Simulation summary

amorphous HfO2 with 6.7 OH per nm², reaction [C4H9S]* + InMe3 → Me* + [C4H9S]InMe2 (InMe3 = trimethylindium) at a full inhibitor layer of butanethiol (bound by BuSH + OH* → C4H9S* + H2O; 3.3 per nm²), less one molecule per cell,, 1.19 nm² cell by ωB97M-V//r2SCAN+rVV10 (remark: not checked against measurements; one patch of a glass that a learned potential made) => E(separated products) − E(separated reactants) 1.84 eV
dried amorphous SiO2 surface exposing strained Si sites (free OH density 1.4 nm⁻²), reaction Ru(EtCp)2 → RuC14H17* + H* (Ru(EtCp)2 = bis(ethylcyclopentadienyl)ruthenium) at a full inhibitor layer of (dimethylamino)trimethylsilane (bound by SiMe3(NMe2) → SiC3H9* + C2H6N*; 0.7 per nm²), 1.45 nm² periodic slab model by ωB97M-V//r2SCAN+rVV10 (remark: not checked against measurements; one patch of a glass that a learned potential made; the slab has a lower form) => reaction energy with the products still adsorbed, referenced to the separated reactants -0.30 eV
bare Ru(0001) slab, reaction Ru(acac)3 → Ru(acac)2* + acac* (Ru(acac)3 = tris(acetylacetonato)ruthenium) at a full inhibitor layer of acetic acid (bound by AcOH → C2H3O2* + ½ H2; 7.6 per nm²), less one molecule per cell,, A = 1.57 nm², P = 10 Pa by transition-state theory on r2SCAN+rVV10 (remark: not checked against measurements; a surface atom is drawn up, over an unknown barrier; from a constrained structure, not a true saddle; with estimated vibrations) => log10 of the pre-exponential factor for the reaction from the adsorbed state in s⁻¹ at 250 °C 8.6, base-10 logarithm of the unimolecular rate constant from the adsorbed state in s⁻¹ at 250 °C -51.4
bare TiN(100), reaction RuCpEt(CO)2 → C9H9O2Ru* + H* (by C-H scission, with the H going to the surface's N; RuCpEt(CO)2 = dicarbonyl(cyclopentadienyl)(ethyl)ruthenium), 1.16 nm² cell, gas at 10 Pa by transition-state theory on optB88-vdW//r2SCAN+rVV10 (remark: r2SCAN+rVV10 missed its lab check on sticking probabilities; with estimated vibrations) => base-10 logarithm of the unimolecular rate constant from the adsorbed state in s⁻¹ at 250 °C -1.7
bare W(110), reaction [C2H3O2]* + Hf(MeCp)2Me2 → Me* + [C2H3O2]Hf(MeCp)2Me* (Hf(MeCp)2Me2 = dimethylbis(methylcyclopentadienyl)hafnium) at a full inhibitor layer of acetic acid (bound by AcOH → C2H3O2* + ½ H2; 7.4 per nm²), 1.48 nm² cell by rev-vdW-DF2//r2SCAN+rVV10 (remark: not checked against measurements; from a constrained structure, not a true saddle) => transition-state energy relative to the separated reactants 6.85 eV